Formula, Space group, Case, Theory, Remark, Highest phonon wavenumber at q = 0 (without LO–TO splitting) [cm-1]
Ti2SnSe6, P-3m1, -, r²SCAN+D3(BJ), without LO-TO splitting, 295
Na₂Al₂STeSe₂, C2, on the lattice of Ag2Al2STeSe2, DFT-PBEsol, without LO-TO splitting, 453
GaVO₄ (gallium vanadium oxide), F-43m, -, DFT-r2SCAN, without LO-TO splitting, 1043
intermetallic PtPd₂, Cmcm, "-4.5% uniaxial strain along [001], other dimensions held", DFT-PBEsol, without LO-TO splitting, 252
Be₂CdZnSe₄ (beryllium cadmium zinc selenide), R3m, -, DFT-r2SCAN, without LO-TO splitting, 551
ScBrI₂, C2/m, at 3 GPa, r²SCAN+D3(BJ), without LO-TO splitting, 281
BaHfSe₃ (barium hafnium selenide), P-1, -, DFT-PBEsol, without LO-TO splitting, 228
SrGa₄O₇ (strontium gallium oxide), C2/c, -0.75% uniaxial strain along [010], DFT-r2SCAN, without LO-TO splitting, 833